First-principles data

[LAK] Si6GeC2Sn3 (Cm) (remark: doubtful: it includes the strain energy of another functional's geometry): mixing energy relative to Si2GeSn and Si2CSn in the Cm structure = 142.9 meV per atom